DFT results

* yttrium scandium nitride (YSc$_{2}$N$_{3}$) (P4/nmm), (100) surface, film 4.9 angstroms in thickness: r2SCAN mean nearest-neighbour distance 2.150 Å, film thickness (nucleus to nucleus) 3.291 Å, min. internuclear distance 2.058 Å
* intermetallic Y$_{2}$FeIrGa$_{4}$ (010) (Amm2), film 8.4 angstroms in thickness: r2SCAN (remark: not the ground state) mean nearest-neighbour distance 2.643 Å, film thickness (nucleus to nucleus) 6.506 Å, min. internuclear distance 2.531 Å
* YSc2Ni3 (P4/mmm), (110) surface, 9.0 Å film: r2SCAN mean nearest-neighbour distance 2.588 Å, film thickness (nucleus to nucleus) 7.300 Å, min. internuclear distance 2.513 Å
* cesium tantalum bromide (Cs$_{2}$TaBr$_{6}$) (P-3m1), (0001) surface, film 6.3 angstroms in thickness: r2SCAN mean nearest-neighbour distance 2.826 Å, film thickness (nucleus to nucleus) 2.979 Å, min. internuclear distance 2.571 Å
* tantalum niobium carbide (Ta$_{2}$Nb$_{2}$C$_{3}$), film, in (11-20) orientation,, approximately 8 Å thick, indexed in the ordered unit cell, with Ti on the outermost Ta sites: PBEsol mean nearest-neighbour distance 2.093 Å, thickness between the outermost atoms 6.268 Å, distance from a substituted site to the nearest host atom in the film 2.042 Å
* Ta$_{3}$CSe$_{3}$ (R-3), two-dimensional crystal, 1L nanosheet: r²SCAN+D3(BJ) mean nearest-neighbour distance 2.345 Å, thickness between the outermost atoms 5.908 Å, unit-cell edge length a 5.701 Å
* RbAu2PSe4 (I222), (010) surface, 8.0 Å film: HSE06 mean nearest-neighbour distance 2.452 Å, film thickness (nucleus to nucleus) 7.116 Å, min. internuclear distance 2.224 Å
* VTa2NbC4 (R-3m), (11-20) surface, 7.7 Å film: r2SCAN mean nearest-neighbour distance 2.093 Å, film thickness (nucleus to nucleus) 6.333 Å, min. internuclear distance 1.934 Å